Calculated properties

We ran transition-state theory on rev-vdW-DF2//r2SCAN+rVV10 on the reaction O-H* + SiH2(NHtBu)2 → O-SiH2(NHtBu)* + tBuNH2 (first ligand exchange) on α-cristobalite SiO2(101) with 4.9 single silanols per nm² (1.63 nm² cell) (remark: r2SCAN+rVV10 missed its lab check on barriers) and found that its log10 k_ads→TS (k in s⁻¹) at 100 °C is 7.7, its log10 k_ads→TS (k in s⁻¹) at 200 °C is 8.7, its log10 k_ads→TS (k in s⁻¹) at 300 °C is 9.3 and its log10 k_ads→TS (k in s⁻¹) at 400 °C is 9.8.

We ran transition-state theory on optB88-vdW//r2SCAN+rVV10 on the reaction N-H* + MoO2Cl2 → N-MoO2Cl* + HCl at a full inhibitor layer of trichloro(propyl)silane (bound by Si(nPr)Cl3 + H* → SiC3H7Cl2* + HCl; 2.6 per nm²), less one molecule per cell, on amorphous Si₃N₄ with 4.3 NH₂ and 4.3 NH per 100 Å² of surface (10 Pa gas pressure, 1.16 nm² cell) (remark: not checked against measurements; from a constrained structure, not a true saddle; its edge-sharing tetrahedra may be unusually reactive; one patch of a glass that a learned potential made; the slab has a lower form; with estimated vibrations) and found that its Arrhenius activation energy of the reaction from the adsorbed state at 400 °C is 1.08 eV, its lg(k/s⁻¹) for the reaction starting from the adsorbed state, 400 °C is 4.2 and its lg of the reactive collision probability at the surface at 400 °C is -8.0.

We ran harmonic transition-state theory on rev-vdW-DF2 on decomposition of adsorbed CH₂C to adsorbed CH₂ and adsorbed atomic carbon on Ni/Si-terminated NiSi(111) (remark: this method missed its lab check on barriers; the saddle has no imaginary mode on a rigid slab) and found that its log10(k_f/s⁻¹) at 200 °C is -10.2, its log10(k_f/s⁻¹) at 300 °C is -6.1 and its log10(k_f/s⁻¹) at 400 °C is -3.2.

When CF₃C(O)O/Rh(211) is calculated with optB88-vdW//rev-vdW-DF2 (remark: the same calculation in rev-vdW-DF2 missed its lab check), the energy of formation from H₂O(g), CH₄(g), HF(g) and H₂(g) is 3.10 eV.

We ran LAK on Mo2Ni6P3 [Pmmn] (r2SCAN structure, axes a < c < b) and found that its average carrier speed at the Fermi level is 1.86 ×10⁵ m/s.

When polar orthorhombic (Pca21) ZrO2 with uncompensated vacancies on 6.25% of the O sites (stress-free, Zr32O60 cell, single domain, axis 1 the long one and 3 along the polarization as counted from fluorite) is calculated with r²SCAN (remark: not checked against measurements), the elastic stiffness constant C44 is 84 GPa, the elastic stiffness constant C55 is 84 GPa and the elastic stiffness constant C66 is 121 GPa.

We ran LAK on r2SCAN geometries on an O atom (bonded to 2 Ga and 1 Zn; 3.95 Å from the defect) at an O vacancy holding one H (charge +1; as H on metal; the missing O was bonded to 3 Ga; nearest metals Ga at 1.7 Å, Ga at 2.0 Å, Ga at 2.7 Å, Zn at 3.2 Å and Zn at 3.2 Å) in amorphous Ga-Zn mixed oxide with a molar Ga-to-Zn ratio of 1:1 (remark: such values missed their lab check; a learned potential made the glass; the sign means little, as η is near 1) and found that its ¹⁷O quadrupolar coupling constant C_Q is 4.54 MHz.

When polar orthorhombic (Pca21) HfO2 with Y on 12.5% of the cation sites and compensating vacancies on 3.12% of the O sites (stress-free, one quasi-random Hf28Y4O62 cell, single domain, axis 1 the long one and 3 along the polarization as counted from fluorite) is calculated with r²SCAN (remark: not checked against measurements), the piezoelectric strain constant d33 is -0.7 pm/V, the piezoelectric strain constant d31 is -0.1 pm/V, the piezoelectric strain constant d32 is -2.4 pm/V, the piezoelectric strain constant d15 is 1.5 pm/V, the piezoelectric strain constant d24 is 8.0 pm/V and the d33,f piezo coefficient of a clamped thin film (c-axis direction) is -1.61 pm/V.

When the gas-phase dissociation RuO(OH) → Ru(OH) + O is calculated with r2SCAN-D4//ωB97X-D3(BJ) (remark: not checked against measurements; a ground state's spin is unsure), the bond dissociation energy at 0 K is 5.44 eV.

When one Cl2 molecule on free-standing graphene with a six-atom hole (one ring) whose 6 rim atoms are replaced by O is calculated with RPBE-D3(0) on r2SCAN+rVV10 geometries (remark: r2SCAN+rVV10 missed its lab check on the few such cases measured; partly strain, at r2SCAN+rVV10's lattice constant), the ΔE_TS for permeation (vs. free gas) is 0.71 eV, the permeation barrier from the physisorbed state is 0.91 eV and the barrier from the energy minimum inside the pore to the highest point along the translocation pathway is 0.245 eV.

When the 10 non-hydroxyl O atoms (those within 4 Å of the defect) at interstitial H (charge -1; as a hydroxyl; nearest metals Zn at 2.5 Å, In at 2.6 Å, In at 2.6 Å, Ga at 2.7 Å and Zn at 2.9 Å) in amorphous In-Ga-Zn-O (In:Ga:Zn = 5:1:6) is calculated with r²SCAN (remark: not checked against measurements; a learned potential made the glass; it may ionize in a larger cell; metals trap two of the electrons, and in HSE06 such forms are almost never as stable as charge +1; without the cell's charged background, about 0.2 eV higher per unit of positive charge), the average initial-state O 1s core-level binding energy shift relative to the same atoms in the defect-free structure is -0.07 eV.

When a freestanding (110)-oriented rutile GeO₂ (P42/mnm) film 4 cation layers thick (-2% in-plane biaxial strain, unpassivated) is calculated with one-shot HSE06 on r2SCAN+rVV10 orbitals and geometries (remark: not checked against measurements), the surface energy σ (mean of both faces, relative to the equally strained crystal) is 0.98 J/m2, the energy relative to the bulk rutile (P42/mnm) phase without strain is 306.1 meV per cation and the energy of the equally strained crystal that it was cut from relative to the bulk rutile (P42/mnm) phase without strain is 42.8 meV per cation.

When the I⁻ + SnO⁺ ion-pair channel of gas-phase SnOI under electron impact is calculated with r2SCAN-D4//ωB97X-D3(BJ) (remark: not checked against measurements), the E_th (thermochemical, 0 K) is 7.56 eV.

When the reaction O-H* + Hf(NMe2)4 → O-Hf(NMe2)3* + HNMe2 (Hf(NMe2)4 = tetrakis(dimethylamido)hafnium) at a full inhibitor layer of trichloro(propyl)silane (bound by Si(nPr)Cl3 + H* → SiC3H7Cl2* + HCl; 2.5 per nm²) on amorphous HfO₂ with 6.7×10¹⁴ OH/cm² (10 Pa gas pressure, 1.19 nm² cell) is calculated with transition-state theory on r2SCAN+rVV10 (remark: not checked against measurements; a higher saddle may lie on the way; a surface atom is drawn up, over an unknown barrier; an unconfirmed saddle; one patch of a glass that a learned potential made; with estimated vibrations), the Arrhenius activation energy of the reaction from the adsorbed state at 250 °C is 1.88 eV, the log10 A (s⁻¹), reaction from the adsorbed state, 250 °C is 8.6, the lg(k/s⁻¹) for the reaction starting from the adsorbed state, 250 °C is -9.5 and the lg of the reactive collision probability at the surface at 250 °C is -21.0.

When sulfur in an interstitial position in Mo [Im3̄m, no. 229] (in equilibrium with H₂S and H₂ at 1 bar each, compound phases excluded) is calculated with r²SCAN (remark: not checked against measurements), the log₁₀ solubility of S (S/host atomic ratio) at 100 °C is -58.5, the log₁₀ solubility of S (S/host atomic ratio) at 400 °C is -33.6 and the log₁₀ solubility of S (S/host atomic ratio) at 800 °C is -21.9.

When the gas-phase reaction P(NHtBu)3 → P(NH2)(NHtBu)2 + Me2C=CH2 is calculated with transition-state theory on r2SCAN-D4//PBE0-D3(BJ) (remark: not checked against measurements), the log10 of the first-order rate coefficient at the high-pressure limit, in s⁻¹, at 200 °C is -16.8, the log10 of the first-order rate coefficient at the high-pressure limit, in s⁻¹, at 300 °C is -11.5 and the log10 of the first-order rate coefficient at the high-pressure limit, in s⁻¹, at 400 °C is -7.7.

We ran r2SCAN+rVV10//rev-vdW-DF2 on CHCCH(ads) on TiN(100) with N/Ti termination (remark: the same calculation in rev-vdW-DF2 missed its lab check) and found that its E_f (vs. CH₄(g), H₂(g)) is 5.45 eV.

When the reaction O-H* + Hf(NEt2)4 → O-Hf(NEt2)3* + HNEt2 (first ligand exchange) on α-Al₂O₃(0001), hydroxylated, 15.3 bridging OH groups/nm² (periodic surface cell, 1.37 nm²) is calculated with r2SCAN+rVV10 (remark: other bonds change too), the length of the newly formed Hf-O bond in the product is 1.99 Å.

When oxygen vacancy with 2 incorporated hydrogen atoms near the interface of amorphous Al₂O₃ on amorphous InGaZnO₄ (1.4 Å deep in a-Al₂O₃, measured from interface 2) is calculated with HSE06 (remark: one site in one model; the passivant doesn't stay bonded at the defect), the net spin moment of the cell at charge +4 is 0.00 μ_B.

We ran r²SCAN on an O atom (bonded to 2 In and 1 Ga; to 2 In and 2 Ga without the defect; 3.14 Å from the defect) at an O vacancy holding two H (charge 0; as two H on metals; the missing O was bonded to 1 In, 1 Ga and 2 Zn; nearest metals Ga at 1.9 Å, Zn at 2.1 Å, Zn at 3.1 Å, In at 3.3 Å and In at 3.4 Å) in amorphous InGaZnO4 (cooled at 270 K/ps) (remark: such values missed their lab check; a learned potential made the glass; includes a lasting rearrangement of the glass) and found that its ¹⁷O quadrupolar coupling constant C_Q is 4.65 MHz and its asymmetry parameter of the nuclear quadrupole interaction is 0.44.

When the reaction CoCp2 → Co(C5H5)* + C5H5* (CoCp2 = bis(cyclopentadienyl)cobalt) at a full inhibitor layer of bis(dimethylamino)dimethylsilane (bound by SiMe2(NMe2)2 → SiC6H17N2* + ½ H2; 0.7 per nm²) on clean cobalt (0001) surface (simulation cell cross-section 1.47 nm²) is calculated with rev-vdW-DF2//r2SCAN+rVV10 (remark: not checked against measurements; the inhibitors move aside, over an unknown barrier), the reaction energy from the separated reactants to the adsorbed products is -2.57 eV.

When a single gas-phase pair of neutral Nb and Ag atoms (lowest-energy state found, separate α and β spatial orbitals) is calculated with scalar-relativistic Hartree-Fock (remark: unlike r2SCAN's), the N_α − N_β at R = 0.4 Å is 4, the N_α − N_β at R = 0.45 Å is 4, the N_α − N_β at R = 1.3 Å is 6, the N_α − N_β at R = 1.4 Å is 6 and the N_α − N_β at R = 1.5 Å is 6.

When the TS for the abstraction WOCl₄ + CH₃ → WOCl₃ + CH₃Cl in the gas phase (reaction path with 2S+1 = 2) is calculated with ωB97X-D3(BJ), the imaginary frequency magnitude is 378 cm⁻¹, the W–C bond length (additional bond between the reactants) is 4.10 Å, the Mayer bond order of the additional W–C bond between the two reactants is 0.15, the Hirshfeld charge of the first reactant fragment is -0.08 e and the excess of spin-up over spin-down electrons on the first reactant's atoms is 0.28.

When the gas-phase reaction Hf(NH2)3(NMe2) → Hf(NH2)2(NMe2) + NH2 is calculated with CCSD(T)//PBE0-D3(BJ) (remark: not checked against measurements; a structure keeps a stray imaginary mode), the bond dissociation enthalpy, ΔH_298 is 438.4 kJ/mol.